[r²SCAN+rVV10] (101)-oriented alpha-cristobalite SiO2 with a silanol number of 4.9 OH/nm2 (all single silanols), reaction O-GaMe2* + tBuOH → O-GaMe(OtBu)* + CH4 (co-reactant's ligand exchange; following O-H* + GaMe3 → O-GaMe2* + CH4; the grafted Ga is bonded to one O and one OH of the surface), cell area 1.63 nm²: new Ga-O bond length in the product = 1.82 Å, new H-O bond length in the product = 0.98 Å